Calculated properties

Crystal	Case	Method	Remark	Bader charge of the reacting Si atom at the transition state [e]	Bader charge of the reacting O atom at the transition state [e]	Bader charge of the reacting Hf atom at the transition state [e]	Bader charge of the reacting N atom at the transition state [e]
amorphous SiO2 surface with an OH density of 4.1 nm⁻²	reaction [CH3O3S]* + HfCp(NMe2)3 → NMe2* + [CH3O3S]Hf(C5H5)(NMe2)2 (HfCp(NMe2)3 = (cyclopentadienyl)tris(dimethylamido)hafnium) at a full inhibitor layer of methanesulfonic acid (bound by MeSO3H + OH* → CH3SO3* + H2O; 3.4 per nm²), 1.45 nm² cell	r2SCAN+rVV10	an unconfirmed saddle; one patch of a glass that a learned potential made; the slab has a lower form	3.33	-1.54	2.42	-1.20